First-principles data

In$_{3}$Ga$_{2}$As$_{3}$Sb$_{2}$ in I-4m2; PET-MAD-S 1.6 (machine-learned potential); formation energy: -0.3 eV/atom
BaYSi$_{4}$ in P6/mmm; HSEsol; density of states within about 0.4 eV of the Fermi level: 0.367 states/eV per atom
CrC in Fm-3m; PBEsol; volume: 8 Å³/atom
YPdTl in P-62m; TM (remark: doubtful: it includes the strain energy of another functional's geometry); formation energy: -0.7 eV/atom
YCoAl2 in Cmcm; PBEsol+SOC; density of states within about 0.2 eV of the Fermi level: 0.743 states/eV per atom
RbKMg$_{2}$BiSb in C2; PBEsol; volume: 33 Å³/atom
Hf3Mn3Ru4Ir2 in P4/mmm; PBEsol; elastic constant C13: 187.9 GPa; elastic constant C33: 298.0 GPa; elastic constant C44: 128.3 GPa; largest spin moment on one atom: 3.474 μB; Poisson's ratio (Hill average): 0.307; longitudinal speed of sound in a polycrystal: 5.011 km/s
VMoP$_{2}$ in P6$_{3}$/mmc; LDA; density of states within about 0.4 eV of the Fermi level: 0.525 states/eV per atom
MgRh2CoC in P4/mmm; HSE06; largest spin moment on one atom: 2.062 μB
La$_{3}$NbO$_{7}$ in Cmcm, applied [001]–[100] shear of +3.6%; SevenNet-l3i5 (machine-learned potential); energy relative to the unstrained cell: 4.794 meV/atom; shear stress: 2.784 GPa
GdOH in R-3m, in the unit cell of AcOH; r2SCAN+SOC; magnetic moment: 2.3 μB/atom
Ru$_{2}$Cu$_{7}$ in Immm; MACE-MPA-0 (machine-learned potential); formation energy: 0.1 eV/atom
Ga$_{2}$BN$_{3}$ in Imm2, at 2.5 GPa; HSE06; calculated band gap: 4.2 eV
Hf$_{3}$Zr$_{3}$PtNi in R3; LDA; density of states within about 0.2 eV of the Fermi level: 1.209 states/eV per atom
In$_{3}$AlAs$_{2}$Sb$_{2}$ in Pmm2; PET-MAD-S 1.6 (machine-learned potential) (remark: without LO-TO splitting); highest zone-center phonon: 326 cm-1
Mg$_{6}$FeCoC$_{8}$ in P-1; HSE06; density of states within about 0.4 eV of the Fermi level: 0.101 states/eV per atom; spin polarisation near the Fermi level: 36.54 %; largest spin moment on one atom: 2.076 μB
HfZrMo4O16 in C2, -0.5% biaxial strain in the (001) plane; HSE06; calculated band gap: 4.3 eV
SrSiCl6 in Fm-3m, on the lattice of BaSiCl6; HSEsol+SOC; electron effective mass: 0.46 m_e
Cu$_{2}$TlAlSe$_{4}$ in Ama2; r2SCAN; energy relative to the I-42m order: 34.77 meV/atom
MnFePtNi in Pmmm; BLYP (remark: doubtful: it includes the strain energy of another functional's geometry); formation energy: -0.2 eV/atom
TiMn$_{2}$S$_{6}$ in C2/m, at 4 GPa; rev-vdW-DF2; lattice constant a: 14.24 Å; lattice constant b: 3.248 Å; lattice constant c: 6.726 Å; density: 3.904 g/cm³; mean distance to the nearest neighbour: 2.308 Å; shortest distance from Ti to its first shell of neighbours: 2.386 Å
Hf$_{2}$PdSi$_{2}$ in C2/m; PBEsol; lowest optical phonon at the zone centre (negative if imaginary): 91.94 cm⁻¹
W2Ir4CuNi in P4/nmm; HSE06; density of states within about 0.4 eV of the Fermi level: 0.409 states/eV per atom
ordered Ga$_{0.5}$In$_{0.5}$S in R-3m; r2SCAN; elastic constant C44: 16.34 GPa; Poisson's ratio (Hill average): 0.336; longitudinal speed of sound in a polycrystal: 4.236 km/s; transverse speed of sound in a polycrystal: 2.107 km/s; elastic Debye temperature: 255.4 K
Hf4ZrS9Se in P3m1; HSE06+D3; calculated band gap: 1.2 eV
ordered Si$_{0.25}$Ge$_{0.75}$ in P3m1, +3% isotropic strain within the (0001) plane; LDA; energy relative to the unstrained cell: 21.74 meV/atom; mean in-plane stress, positive in tension: 5.108 GPa
Hf2ZrTiN4 in C2/m; MACE-MPA-0 (machine-learned potential); volume: 11 Å³/atom
1T-ZrTe2 in P-3m1, -1.6% uniaxial strain along [1-100]; HSE06+D3(BJ); density of states within about 0.2 eV of the Fermi level: 0.154 states/eV per atom; mean Fermi velocity: 4.498 10⁵ m/s
Rh$_{3}$IrAl$_{4}$ in P4/mmm; LDA; density of states within about 0.2 eV of the Fermi level: 0.302 states/eV per atom
Ba$_{4}$PbSeI$_{2}$ in P2/m; PET-OMat-S+D3(BJ) (machine-learned potential); bulk modulus: 20 GPa
C$_{16}$H$_{28}$N$_{2}$O$_{2}$Zn in C2; rVV10; calculated band gap: 2.7 eV
AlAsSiS in P3m1, (0001) biaxial strain, ε$_{∥}$ = +1%, ε$_{⊥}$ = 0; r2SCAN+D3(BJ); onset of strong absorption (10 per μm): 2.821 eV; reflectance at 589 nm: 26.87 %; refractive index at 589 nm: 3.153; extinction coefficient at 589 nm: 0.003; refractive index at 193 nm: 2.559; extinction coefficient at 193 nm: 2.121